DFT results

Formula  Symmetry  Case  Functional  Distance from Sb to its nearest atom (in the bulk, charge 0) [Å]  Löwdin charge of Sb (in the bulk, charge 0) [e]  Relaxation volume (in the bulk, charge 0) [Å³]
InP (indium monophosphide)  F-43m  antimony on the phosphorus sublattice at the P-core 30° Shockley partial dislocation, Burgers vector 1/6⟨112⟩, line along ⟨110⟩, glide plane (111), core structure: glide set, with its core atoms paired along the line, one defect per 16.7 Å of line  r²SCAN  2.75  -0.02  16.2